## HfSnSiGeO8 (I-4)
r2SCAN results
average electron effective mass: 0.39 m_e

## ordered GaSe0.5S0.5 (Cm), nanosheet, 4-layer stack
PBE+D3(BJ) results
average electron effective mass: 0.19 m_e

## InO7Si2Y (C2)
PBEsol results
average electron effective mass: 0.46 m_e

## Sn3S5Se (Cm), sheet, 1 layer
PBE+D3(BJ) results
remark: doubtful
average electron effective mass: 0.37 m_e

## SrCaHfGeO6 (F-43m)
PBEsol results
average electron effective mass: 0.37 m_e

## Tl2O (R-3m), sheet, 1 layer
r²SCAN+rVV10 results
average electron effective mass: 0.13 m_e

## Ge3MgO6Sn2 (Pmm2)
rVV10 results
average electron effective mass: 0.75 m_e

## S (P3221)
rev-vdW-DF2 results
average electron effective mass: 1.28 m_e

## BrFNa2 (P4/mmm)
vdW-DF-cx results
average electron effective mass: 0.42 m_e

## Cl4Li10NP (Pm)
PBE results
average electron effective mass: 0.44 m_e

## NbO10Ta2V (Amm2)
RPBE results
remark: doubtful
average electron effective mass: 1.35 m_e

## AsI3 (R-3)
LDA results
average electron effective mass: 0.40 m_e

## Al2InO6Sc (Cm)
r2SCAN results
average electron effective mass: 0.40 m_e

## Cl18Pb2SiZn3, nanosheet
LDA results
average electron effective mass: 1.13 m_e

## ordered In0.5Ga0.5Se (P-3m1)
PBEsol+D3(BJ) results
average electron effective mass: 0.07 m_e

## Ag3Br4Cu (P-43m)
PBE results
average electron effective mass: 0.17 m_e

## BiSb3Se2Te2S2 (Cm)
PBE+D3(BJ) results
remark: doubtful: the gap is so narrow that the bands may be inverted
average electron effective mass: 0.40 m_e

## BiSbTe3 (R3m), nanosheet, layer count 1
LDA results
average electron effective mass: 0.09 m_e

## ordered W0.5Mo0.5Te2 (Pmma), nanosheet, layer count 1
LDA results
average electron effective mass: 0.45 m_e

## ordered InSe0.75S0.25 (Cm), nanosheet, 2-layer stack
PBE+D3(BJ) results
average electron effective mass: 0.17 m_e

## ordered Sc0.8Al0.1In0.1N (P4/m)
rSCAN results
remark: doubtful
average electron effective mass: 0.39 m_e

## Si3Ge3N8 (R-3m)
GLLB-SC results
average electron effective mass: 0.37 m_e

## O3PbS, nanosheet
r2SCAN results
average electron effective mass: 1.13 m_e

## Cd4HgMgS6 (Cm)
PBEsol results
average electron effective mass: 0.12 m_e